Q: What does DFT-LDA give for anti-aligned bilayer PtSe2 under interlayer sliding (initial stacking AbC AcB, final stacking AbC BaC) (registry given bottom first, anions in caps) (remark: the same calculation in r2SCAN+rVV10 missed its lab check)?
A: The width of a shear domain wall (Frenkel-Kontorova model) is 2.47 nm.

Task: estimate the DFT-LDA result for anti-aligned bilayer ZrSe2 under interlayer sliding (initial stacking AbC AcB, final stacking AbC BaC) (+2% in-plane biaxial strain, sites labeled bottom to top, uppercase for anions and lowercase for cations) (remark: the same calculation in r2SCAN+rVV10 missed its lab check).
Answer: width of a shear domain wall (Frenkel-Kontorova model) 4.44 nm

Task: estimate the optB86b-vdW result for a parallel bilayer of MoS2 sliding from AbA BcB to AbA CaC stacking (under a vertical pressure of 2 GPa, sites lettered from the bottom, anions in capitals) (remark: the same calculation in r2SCAN+rVV10 missed its lab check; sensitive to the choice of valence shells).
Answer: width of a shear domain wall (Frenkel-Kontorova model) 2.96 nm

Task: estimate the r²SCAN+rVV10 result for a parallel-aligned WS2 bilayer undergoing in-plane interlayer translation from AbA BcB to AbA CaC registry (+1% in-plane biaxial strain, sites labeled bottom to top, uppercase for anions and lowercase for cations) (remark: this method missed its lab check).
Answer: width of a shear domain wall (Frenkel-Kontorova model) 4.36 nm